At the r²SCAN level, B on the Si site (site 1 of 4) in SiO₂ [P1] (1/8 substitution) shows a theoretical widest gap near the Fermi level of 5.807 eV and a theoretical gap between filled and empty levels of 0.547 eV. Experiment gives undoped SiO2 (phase not stated) a band gap of 9.0 eV (indirect).
At the SCAN level, the (001) surface of MgO [Fm-3m] (10.5 Å film) shows an ionization energy of 5.50 eV. Experimentally, MgO (Fm-3m) has an ionisation energy of 6.7 eV (MIES).
At the r²SCAN level, the Pd (001) surface (d_slab = 17.6 Å) shows a work function of 5.10 eV. In experiments on Pd (Fm-3m), the work function is 4.99 eV (Richardson value, thermionic emission).
At the DFT-LDA level, RhCo₂ [Immm] shows a density of states within about 0.2 eV of the Fermi level of 1.455 states/eV per atom, a mean Fermi velocity of 2.800 10⁵ m/s, a spin polarisation near the Fermi level of -38.54 % and a largest spin moment on one atom of 1.821 μB.
At the HSE06@PBE level, the ordered Ga₀.₂Al₀.₈P (100) surface [Imm2] (d_slab = 5.8 Å) shows an electron affinity of 4.99 eV.
At the GGA-PBEsol level, the (110) surface of Ru2Pt [C2/m] (7.8 Å film) shows a density of states within about 0.2 eV of the Fermi level of 1.462 states/eV per atom.
According to GGA-PBE, MgIn₂Sn [Cmmm] has a highest zone-centre vibration of the computed cell of 161.3 cm⁻¹.
According to PET-MAD-S 1.6 (machine-learned potential), ordered Al₀.₇₅In₀.₂₅As [P4̄3m] has a bulk modulus of 64 GPa.
At the GGA-PBEsol level, the (010) surface of TiSiN2O [Cc] (5.8 Å film) shows a mean distance to the nearest neighbour of 1.695 Å, a distance between the film's outermost nuclei of 5.494 Å and a shortest distance between two atoms of 1.622 Å.
According to DFT-LDA, the (11-20) surface of Cu2InGaO4 [P-3m1] (6.3 Å film) has an electron affinity of 4.83 eV.
According to rev-vdW-DF2, ScNbSe4 [P2/m] has a volume of 23.6 Å³/atom.
At the GGA-PBE level, the CuAl2-type CrSb₂ (101) surface (d_slab = 8.6 Å) shows a work function of 4.34 eV.
At the HSE level, a neutral N vacancy in spinel Sn₃N₄ [Fd3̄m] (supercell size: 28 atoms) shows a theoretical widest gap near the Fermi level of 0.888 eV and a theoretical gap between filled and empty levels of 0.000 eV. In experiments on undoped Sn3N4 (γ, spinel, Fd-3m), the band gap is 1.55 eV.
According to r²SCAN, HfTiGe₂Si₂ [F222] has a theoretical band gap of 0.00 eV.
According to PBE+D3(BJ), As on the S site in MoSTe [P3̄m1] (-0.8% biaxial strain in the (0001) plane (indexed on the ordered cell), 1 in 8) has a lattice constant a of 3.292 Å, a lattice constant c of 12.90 Å, a mean distance from the doped site to its 3 nearest neighbours of 2.523 Å and a change in volume per atom of -0.651 %.
According to DFT-LDA, In on the Ga site in Ti₂Ga [P6₃/mmc] (1/12 substitution) has a density of states within about 0.4 eV of the Fermi level of 1.038 states/eV per atom.